Simulation summary

r²SCAN+rVV10 predicts that a C atom (in C13H17Hf; bonded to 3 H and Hf) of the adsorbed product of the step O-H* + Hf(MeCp)2Me(OMe) → O-Hf(MeCp)2Me* + MeOH on α-cristobalite SiO₂(101) with 4.9 Q³ silanols/nm² (at a coverage of 0.61/nm²) (remark: the product may have lower forms) has a length of the shortest carbon–hydrogen bond of 1.09 Å, a longest C–H bond of 1.10 Å, a C–Hf bond length of 2.26 Å and a height along the surface normal, measured from the adsorbate-free slab's topmost heavy atom of 1.9 Å.
r²SCAN+rVV10 predicts that a C atom (in C3H9Si; bonded to 3 H and Si; C-Si 1.87 Å) of reacted SiMe3Cl (split into C3H9Si (on O) and Cl (on Hf)) on fluorine-terminated m-HfO₂(001) with a bridging F density of 7.6 nm⁻² (at a coverage of 0.95/nm²) (remark: one of several forms of this termination; the surface is metastable, as it has a lower form; other products may be lower) has a length of the shortest carbon–hydrogen bond of 1.09 Å, a longest C–H bond of 1.10 Å and a height along the surface normal, measured from the adsorbate-free slab's topmost heavy atom of 1.5 Å.
r²SCAN+rVV10 predicts that a C atom (in CH3O; bonded to 3 H and O) of reacted HCHO (turned into CH3O (with H from the slab, on Si)) on H–Si(100)(2×1) with one Si–H bond per dimer atom (at a coverage of 0.85/nm²) (remark: other products may be lower) has a length of the shortest carbon–hydrogen bond of 1.09 Å, a longest C–H bond of 1.10 Å, a C–O bond length of 1.42 Å and a height along the surface normal, measured from the adsorbate-free slab's topmost heavy atom of 1.9 Å.
r²SCAN+rVV10 predicts that a C atom (bonded to 2 H, C and Ga, and to Al of the surface) of intact adsorbed GaEt3 on clean α-Al₂O₃(0001) surface (at a coverage of 0.73/nm²) (remark: at best metastable, as a reacted form is lower) has a length of the shortest carbon–hydrogen bond of 1.10 Å, a longest C–H bond of 1.11 Å, an interatomic distance between bonded C atoms of 1.54 Å, a C–Ga bond length of 2.29 Å, an adsorbate–surface C–Al bond length of 2.07 Å and a height along the surface normal, measured from the adsorbate-free slab's topmost heavy atom of 2.5 Å.